According to r2SCAN, Hg$_{2}$P$_{3}$Cl [C2/c] has a Hg-projected mean phonon frequency of 68 cm-1, a P-projected mean phonon frequency of 312 cm-1 and a Cl-projected mean phonon frequency of 115 cm-1.